Calculations on P_i migration in orthorhombic NiSi [Pnma] (at the energy minimum P displaces one Si atom and sits on its lattice site) with RPBE on rescaled r²SCAN geometries (remark: not checked against measurements; the lowest interstitial has a host atom off its site, which may take a high barrier to reach; in the undisturbed crystal it would dissolve less, bind to vacancies much more strongly and perhaps move faster; reaching this path from the most stable site may cost more) yield a 3D migration energy barrier Em without zero-point correction of 1.64 eV and a migration energy Em for three-dimensional diffusion including r2SCAN ZPE of 1.62 eV.
With r²SCAN+rVV10, we obtain for the reaction Zn-O + NH3 → Zn-NH2 + H-O of one molecule with one Zn-O bond in amorphous ZnSnO3 (at one 2.09 Å bond picked as typical, with the attacked Zn bonded to 4 O, and the leaving O to 2 Sn and 1 Zn at angles of 95° and 140° to the bond, with the molecule beside it, before it reacts) (remark: a learned potential made the glass; other bonds change too) an atoms-in-molecules (AIM) charge on the Zn undergoing attack of 1.30 e, a Bader effective charge of the departing O atom of -1.29 e, a Bader charge on the N atom of the molecule of -1.35 e and a Bader charge of the transferred hydrogen of 0.48 e.
With HISS, we obtain for an Al vacancy with added 2 H near the interface of amorphous Al2O3 on amorphous InGaZnO4 (1.8 Å into the amorphous Al2O3 from interface 1) (remark: one site in one model; the same calculation in HSE06 missed its lab check) a Fermi level above the amorphous InGaZnO4 VBM at which charge states +1 and 0 have equal formation energy of 1.12 eV and a Fermi level above the amorphous InGaZnO4 VBM at which charge states 0 and -1 have equal formation energy of 1.26 eV.
With r²SCAN, we obtain for a Ga atom (bonded to 4 O; 2.76 Å from the defect) at an O vacancy holding one H (charge -1; as H on metal; the missing O was bonded to 1 In, 1 Ga and 1 Zn; nearest metals Zn at 2.2 Å, Ga at 2.2 Å, In at 2.5 Å, Ga at 2.8 Å and Zn at 3.1 Å) in amorphous oxide with a metal composition of In:Ga:Zn = 1:4:1 (remark: not checked against measurements; a learned potential made the glass; it may ionize in a larger cell; metals trap two of the electrons, and in HSE06 such forms are almost never as stable as charge +1; without the cell's charged background, about 0.2 eV higher per unit of positive charge; with the core hole its sign may differ) a Ga 1s binding energy shift in the initial-state approximation, relative to the Ga mean in the pristine film of -0.02 eV and a change in the atom's initial-state Ga 1s binding energy on introducing the defect of 0.08 eV.
Calculations on the recoil ejection of Al from the surface of rearranged form of amorphous Al2O3 with OH (kick along the outward normal to the Al atom, which has 4 Al-O bonds to the surface and lies 3.04 Å below the highest atom, 1.11 nm² cell at 0 K, one trajectory after a recoil of 20.33 eV) with r²SCAN molecular dynamics (remark: a learned potential made the glass) yield an upward displacement of the Al atom at 4.53 fs of 0.54 Å, an upward displacement of the Al atom at 9.34 fs of 1.07 Å, an upward displacement of the Al atom at 13.73 fs of 1.52 Å, an upward displacement of the Al atom at 19.75 fs of 2.05 Å, an upward displacement of the Al atom at 26.98 fs of 2.58 Å and an upward displacement of the Al atom at 33.96 fs of 3.03 Å.
With r²SCAN on HSE06 geometries, we obtain for Ge on Al's site next to Zr on Al's site in wurtzite AlN [P63mc] (charge -1, spin 1/2, about Cs symmetry, nucleus: N with 3 Al at 1.86 to 1.90 Å and 1 Ge at 2.00 Å, 2.95 Å from the atom with the most spin) (remark: in a test radical the isotropic part was over 25% off the all-electron value) an isotropic ¹⁴N hfcc of 3.37 MHz and a ¹⁴N anisotropic hyperfine constant b (A∥ = a + 2b) of 0.92 MHz.
With HSE06 ΔSCF on r²SCAN+rVV10 geometries, we obtain for a C atom (bonded to N and 3 C; C-N 1.52 Å, C-C 1.53 Å) of intact adsorbed SiH2(NHtBu)2 on a-InGaZnO4 functionalized with OH at 6.9 groups/nm² (surface concentration Γ = 0.43 nm⁻²) (remark: not checked against measurements; one small patch, and a learned potential made the glass; the surface is metastable, as it has a lower form; a bond of the surface opens) a core-level C 1s binding-energy shift (relative to C bonded to N and 3 C in gaseous SiH2(NHtBu)2) of -0.39 eV.
Calculations on the Lu–F complex (LuHf–FO) in m-HfO2 (charge -1, spin 1/2, on the O site with 3 Hf at a mean 2.08 Å, about C1 symmetry, nucleus: Lu with 6 O at 2.14 to 2.32 Å and 1 F at 2.23 Å, part of the defect, 4.22 Å from the atom with the most spin) with r²SCAN on HSE06 geometries (remark: the isotropic part lacks core polarization) yield a Fermi contact hyperfine coupling of ¹⁷⁵Lu of -0.23 MHz and an anisotropic ¹⁷⁵Lu hyperfine constant b (A∥ = a + 2b) of 0.17 MHz.